[r²SCAN+rVV10] LiSiBO4 (I-4): calculated density = 2.80 g/cm3, E_compound − E_competing phases = -12 meV per atom, cohesive energy per atom = 6.23 eV atom⁻¹
[r²SCAN+rVV10] tetragonal MgZnSn₂As₄ (I-4, No. 82): calculated density = 4.98 g/cm3, E_compound − E_competing phases = 8 meV per atom, cohesive energy per atom = 3.15 eV atom⁻¹
[r²SCAN+U] monoclinic PbNi₇B₁₆O₃₂ (C2, No. 5): calculated density = 4.79 g/cm3, E_compound − E_competing phases = 61 meV per atom
[DFT (r2SCAN)] tetragonal Fe₃Zn₂ (I4/mmm, No. 139): calculated density = 7.87 g/cm3, E_compound − E_competing phases = 59 meV per atom, cohesive energy per atom = 3.35 eV atom⁻¹, DOS at EF = 0.71 per eV per atom
[DFT (r2SCAN)] monoclinic Ca₂AlTaO₆ (P2₁/c, No. 14): calculated density = 5.76 g/cm3, E_compound − E_competing phases = -31 meV per atom, cohesive energy per atom = 6.64 eV atom⁻¹
[DFT (r2SCAN)] monoclinic magnesium aluminum oxide (P2₁/c, No. 14): calculated density = 2.89 g/cm3, E_compound − E_competing phases = 129 meV per atom, cohesive energy per atom = 6.02 eV atom⁻¹ [experimental value: MgAl2O4 (Fd-3m): cohesive energy = 6.101 eV per atom; MgAl2O4 (spinel, Fd-3m): density = 3.58 g/cm³ (transparent ceramic)]
[r²SCAN+U] monoclinic nickel(II) pyrovanadate (C2/m, No. 12): calculated density = 4.24 g/cm3, E_compound − E_competing phases = 51 meV per atom
[DFT (r2SCAN)] orthorhombic MgIrGe (Pnma, No. 62): calculated density = 9.80 g/cm3, E_compound − E_competing phases = -45 meV per atom, cohesive energy per atom = 4.77 eV atom⁻¹, DOS at EF = 0.36 per eV per atom
[rev-vdW-DF2] carbon dioxide-I: calculated density = 1.66 g/cm3, E_compound − E_competing phases = -1089 meV per atom [experimental value: density = 1.56 g/cm³ (solid, solid)]
[DFT (r2SCAN)] monoclinic barium magnesium diphosphate (P2₁/c, No. 14): calculated density = 3.73 g/cm3, E_compound − E_competing phases = -5 meV per atom, cohesive energy per atom = 5.67 eV atom⁻¹
[DFT (r2SCAN)] monoclinic Rh₂SnAs (P2₁/c, No. 14): calculated density = 9.83 g/cm3, E_compound − E_competing phases = -62 meV per atom, cohesive energy per atom = 4.83 eV atom⁻¹, DOS at EF = 0.18 per eV per atom
[vdW-DF-cx] Ba2CuCd (P63/mmc): calculated density = 4.91 g/cm3, DOS at EF = 0.94 per eV per atom
[r²SCAN+rVV10] TiNb2C (Cmmm): calculated density = 6.80 g/cm3, E_compound − E_competing phases = 169 meV per atom, cohesive energy per atom = 6.91 eV atom⁻¹, DOS at EF = 0.59 per eV per atom
[r²SCAN+rVV10] LiB6C (Amm2): calculated density = 2.35 g/cm3, E_compound − E_competing phases = -39 meV per atom, cohesive energy per atom = 6.17 eV atom⁻¹
[DFT (r2SCAN)] monoclinic Fe₈Ni (C2/m, No. 12): calculated density = 8.03 g/cm3, E_compound − E_competing phases = -4 meV per atom, cohesive energy per atom = 4.71 eV atom⁻¹, DOS at EF = 0.35 per eV per atom
[r²SCAN+rVV10] HgCd2Te2Se (I-4m2): calculated density = 6.47 g/cm3, E_compound − E_competing phases = 15 meV per atom, cohesive energy per atom = 2.30 eV atom⁻¹